Calculated properties

## orthorhombic HfO₂ (space group Pca2₁), Si–Ti complex (Si_Hf–Ti_Hf), charge +1, spin 1/2, about C1 symmetry, nucleus: Hf with 7 O at 2.00 to 2.58 Å, 2.58 Å from the atom with the most spin
r²SCAN on HSE06 geometries results
remark: a lower, rearranged state exists; the electron may be partly the host's own; the isotropic part lacks core polarization
isotropic component of the ¹⁷⁷Hf hyperfine tensor: -6.75 MHz
dipolar ¹⁷⁷Hf hyperfine coupling constant T (A∥ = a_iso + 2T): 0.30 MHz